Computed values

compound	space group	system	theory	remark	result
pilsenite (Bi₄Te₃)	R3̄m	(112̄0) surface plane, t_film = 11.1 Å	PBE+D3(BJ)	doubtful: it includes the strain energy of another functional's geometry	surface energy σ 0.64 J/m²
η-AuSn₄(001) surface	Ccce	t_film = 13.3 Å	DFT (PBEsol)	-	electronic density of states near the Fermi level (within about 0.2 eV) 0.568 states/eV per atom